Calculated properties

According to transition-state theory on HSE06-D3(BJ)//r2SCAN+rVV10, the reaction O-H* + SiH3Cl → O-SiH3* + HCl on non-crystalline Al2O3 with 7.2 surface OH groups per square nanometer (A = 1.11 nm², P = 10 Pa) (remark: not checked against measurements; one patch of a glass that a learned potential made; other bonds change too; the slab has a lower form) has an Arrhenius activation energy for desorption of the gaseous product at 250 °C of 0.18 eV and a decadic logarithm of the rate constant for release of the gaseous product from the surface in s⁻¹ at 250 °C of 12.4.
According to RPBE-D3//r2SCAN+rVV10, acetylacetone (enol) adsorbed on bare hexagonal La2O3(0001) (coverage 0.83 per nm², reacted: split into C5H7O2 (on La) and H (on O), 1 O-H bond opened) (remark: other products may be lower) has a reactive adsorption energy relative to the gas-phase molecule (negative = exothermic) of -1.33 eV.
According to DFT (LDA), antipolar orthorhombic (Pbca) ZrO2 with Al on 3.12% of the cation sites and F on 1.56% of the anion sites (stress-free, one quasi-random Zr31AlO63F cell) (remark: not checked against measurements) has a relative energy with respect to the ferroelectric Pca2_1 phase of -4.5 meV per formula unit.
At the ωB97X-D3(BJ) level, the product complex for the gas-phase abstraction reaction NbCl5 + SiH3 → NbCl4 + SiH3Cl (2S+1 = 2) shows a niobium–chlorine distance for the bond that the reaction cleaves of 2.78 Å, a Mayer bond index of the Nb-Cl bond that the reaction cleaves of 0.31, a r_Si–Cl (bond formed during the reaction) of 2.10 Å and a Mayer bond order (MBO) of the Si–Cl bond created during the reaction of 0.95.
At the DFT (PBEsol) level, polar orthorhombic (Pca21) Hf0.5Zr0.5O2 with Y on 6.25% of the cation sites, Sc on 6.25% of the cation sites and compensating vacancies on 3.12% of the O sites (stress-free, one quasi-random Hf14Zr14Y2Sc2O62 cell) (remark: not checked against measurements; the polar phase is strongly distorted) shows an a-axis lattice constant of 5.195 Å, a lattice constant b of 5.071 Å and a unit-cell parameter c of 5.091 Å.
According to DFT (r2SCAN), an H atom (of a hydroxyl; nearest O at 0.989 and 1.84 Å; its O has In at 2.14 Å (which has 5 O), In at 2.25 Å (6 O)) at interstitial H (charge +1; as a hydroxyl; nearest metals In at 2.7 Å, In at 2.7 Å, In at 2.8 Å, In at 3.1 Å and In at 3.3 Å) in amorphous In2O3 (remark: such values missed their lab check, which had only other elements; a learned potential made the glass; includes a lasting rearrangement of the glass) has a C_Q(²H) of 0.223 MHz and a quadrupolar asymmetry of 0.03.
According to r2SCAN+rVV10, a (111) slab in vacuum with 3 cation layers cut from bulk rhombohedral HfO2 (space group R3) (orientation given for a 5.1 × 5.1 × 5.1 Å bulk cell, uncapped, face labels follow the film's initial, as-cut polarization) (remark: not checked against measurements; the film left that phase as it relaxed, and what it became depends on the search) has a mean cation q_Bader (cation layer 1 from the +P face) of 2.67 e, a mean cation q_Bader (cation layer 2 from the +P face) of 2.69 e and a mean cation q_Bader (cation layer 3 from the +P face) of 2.67 e.
According to DFT (r2SCAN), an In atom (with a share of the trapped electrons; neighbours O at 2.10, 2.17, 2.18, 2.23 and 2.38 Å; nearest metal Ga at 3.06 Å; 2.55 Å from the defect) at interstitial H (charge -1; as a hydroxyl; nearest metals Ga at 2.5 Å, In at 2.6 Å, Ga at 2.7 Å, In at 2.7 Å and In at 3.5 Å) in amorphous In-Ga mixed oxide with a molar In-to-Ga ratio of 1:2 (remark: not checked against measurements; a learned potential made the glass; metals trap two of the electrons, and in HSE06 such forms are almost never as stable as charge +1; includes a lasting rearrangement of the glass; without the cell's charged background, about 0.2 eV higher per unit of positive charge; with the core hole its sign may differ) has an initial-state chemical shift of the In 1s binding energy from its mean in the defect-free film of 0.07 eV and an initial-state ΔBE(In 1s) vs. the same atom without the defect of 0.35 eV.
According to DFT (r2SCAN), ZrO2 (polar orthorhombic Pca2₁) doped with Bi on 6.25% of the cation sublattice and charge-balanced by vacancies on 1.56% of O sites (at zero stress, single quasirandom Zr30Bi2O63 supercell without domain walls, tensor axes: 1 long axis, 3 along P (P = 0 in fluorite)) (remark: not checked against measurements) has a stiffness coefficient C11 of 319 GPa, a stiffness coefficient C22 of 352 GPa, a stiffness coefficient C33 of 355 GPa, a stiffness coefficient C23 of 120 GPa, a stiffness coefficient C13 of 96 GPa and a stiffness coefficient C12 of 122 GPa.
At the DFT (r2SCAN) level, an O vacancy with added 2 F near the interface of amorphous Al2O3 on amorphous In3GaZn2O8 (0.4 Å into the amorphous In3GaZn2O8 from interface 1) (remark: one site in one model; not checked against measurements) shows an energy released on binding 2 free F atoms at constant charge 0 of 10.28 eV.
According to DFT (r2SCAN), an In atom (bonded to 5 O; 3.76 Å from the defect) at an O vacancy holding one H (charge +1; as H on metal; the missing O was bonded to 3 In; nearest metals In at 2.0 Å, In at 2.5 Å, Zn at 2.8 Å, In at 2.9 Å and In at 3.3 Å) in amorphous 4:2:3 indium-gallium-zinc oxide (remark: such values missed their lab check, which had only other elements; a learned potential made the glass) has a C_Q (e²qQ/h) of ¹¹⁵In of -245 MHz and a quadrupolar asymmetry of 0.28.
At the DFT (r2SCAN) level, C on O's site next to Sr on Hf's site in HfZrO4 [Pc] (polar orthorhombic phase, Hf and Zr in alternate (001) planes, charge +4, at a 3-fold site of O, C1 symmetry, local vibrational mode: the 5th highest of 5, mostly of atoms other than the defect's C) (remark: the structure changed as it relaxed; may lie within the host's longitudinal optical band) shows a fraction of the mode's kinetic energy on a nearby O atom (largest contribution among 3 such atoms) of 0.20, a normalized kinetic energy distribution (KED) weight in the mode for a neighboring O atom 1.29 Å away from the defect's C of 0.14, a mode kinetic energy fraction on the 2nd-largest contributor of 3 nearby O atoms of 0.08, a mode kinetic energy fraction on the 3rd-largest contributor of 3 nearby O atoms of 0.07, a normalized kinetic energy distribution (KED) weight in the mode for a neighboring O atom 1.28 Å away from the defect's C of 0.06 and a normalized kinetic energy distribution (KED) weight in the mode for a neighboring O atom 1.27 Å away from the defect's C of 0.06.